Task: estimate the r²SCAN+rVV10 result for adsorption structure of TaF<sub>5</sub> on bare, non-hydroxylated m-HfO<sub>2</sub>(-111) (coverage 0.76 × 10¹⁴ cm⁻², molecular state) (remark: not checked against measurements; counts from the monomer, though the vapour can be largely dimers; at best metastable, as a reacted form is lower in r2SCAN+rVV10).
Answer: ΔE<sub>ads</sub> (negative means binding) -3.58 eV

Task: estimate the optB88-vdW//rev-vdW-DF2 result for Al/Ru-terminated RuAl(110) with adsorbed cyclo-C(CH<sub>2</sub>CH<sub>3</sub>)CH<sub>2</sub>CH<sub>2</sub>CH<sub>2</sub>CH (remark: the same calculation in rev-vdW-DF2 missed its lab check).
Answer: binding energy to the surface (negative if bound) -1.39 eV and E<sub>f</sub> (vs. CH<sub>4</sub>(g), H<sub>2</sub>(g)) 4.49 eV

Task: estimate the RPBE//rev-vdW-DF2 result for MoO<sub>2</sub>Br<sub>2</sub>(ads) on Si-precovered Mo(321) with an Si areal density of 5.4 × 10^14 cm⁻² (cell cross-section 1.11 nm^2) (remark: the same calculation in rev-vdW-DF2 missed its lab check on clean surfaces; it may split as it lands).
Answer: binding energy to the surface (negative if bound) -1.96 eV

Q: What does optB88-vdW//rev-vdW-DF2 give for CH<sub>3</sub>OH(ads) on F-precovered Ru(0001) with an F areal density of 11.8 × 10^14 cm⁻² (cell cross-section 1.02 nm^2) (remark: the same calculation in rev-vdW-DF2 missed its lab check on clean surfaces)?
A: The binding energy to the surface (negative if bound) is -1.49 eV and the shift in adsorption energy vs. the clean surface (positive if weaker) is -0.70 eV.

Q: What does RPBE//rev-vdW-DF2 give for CH<sub>3</sub>CHNCH<sub>3</sub> on the Ni/Si-terminated NiSi(010) surface (b < a < c setting) (remark: the same calculation in rev-vdW-DF2 missed its lab check)?
A: The binding energy to the surface (negative if bound) is -1.06 eV and the E<sub>form</sub> (ref. CH<sub>4</sub>(g), NH<sub>3</sub>(g), H<sub>2</sub>(g)) is 2.74 eV.

Task: estimate the RPBE//rev-vdW-DF2 result for MoCl<sub>5</sub> on CH<sub>3</sub>-covered, Si-terminated Mo<sub>3</sub>Si(110) (CH<sub>3</sub> coverage 5.9 nm⁻²) (cell cross-section 1.35 nm^2) (remark: the same calculation in rev-vdW-DF2 missed its lab check on clean surfaces; the layer rearranges into a higher form than its reference, and a lower one may exist).
Answer: binding energy to the surface (negative if bound) 0.91 eV

Q: What does rev-vdW-DF2//r²SCAN+rVV10 give for CF2 adsorbed on AlN(10-10), with one F on each top Al and one H on each top N (coverage 1.08 per nm², intact) (remark: not checked against measurements; at best metastable, as a reacted form is lower in r2SCAN+rVV10)?
A: The ΔE<sub>ads</sub> (negative means binding) is -0.35 eV.

Q: What does r²SCAN+rVV10 give for SiHMe3 adsorbed on bare GaN(10-10) (coverage 1.01 per nm², intact) (remark: not checked against measurements; at best metastable, as a reacted form is lower in r2SCAN+rVV10)?
A: The ΔE<sub>ads</sub> (negative means binding) is -0.93 eV.

Q: What does r²SCAN+rVV10//rev-vdW-DF2 give for the CH<sub>3</sub> adsorbate on the CoAl(110) slab with mixed Al–Co termination and a pre-existing Al adlayer of 14.3 atoms/nm² (cell cross-section 0.91 nm^2) (remark: the same calculation in rev-vdW-DF2 missed its lab check on clean surfaces; the slab's lower magnetic state isn't used)?
A: The binding energy to the surface (negative if bound) is -2.61 eV and the shift in adsorption energy vs. the clean surface (positive if weaker) is -0.29 eV.

Q: What does HSE06-D3//r²SCAN+rVV10 give for SiMe2(NMe2)2 adsorbed on bare β-Si3N4(0001) (coverage 0.67 per nm², intact) (remark: not checked against measurements; the surface is metastable, as it has a lower form; at best metastable, as a reacted form is lower in r2SCAN+rVV10)?
A: The ΔE<sub>ads</sub> (negative means binding) is -3.86 eV.

Q: What does ωB97M-V//r²SCAN+rVV10 give for CH4 adsorbed on bare Si(111), with adatoms and rest atoms (2×2) (coverage 0.65 per nm², intact) (remark: the same calculation in r2SCAN+rVV10 missed its lab check)?
A: The ΔE<sub>ads</sub> (negative means binding) is -0.24 eV.

Task: estimate the optB88-vdW//rev-vdW-DF2 result for H2O adsorbed on Al/Rh-terminated RhAl(110) precovered with 3.0 AlCl per nm² (1.01 nm² cell) (remark: the same calculation in rev-vdW-DF2 missed its lab check on clean surfaces; the search may have missed a lower arrangement of the layer).
Answer: binding energy to the surface (negative if bound) -0.74 eV and shift in adsorption energy vs. the clean surface (positive if weaker) -0.19 eV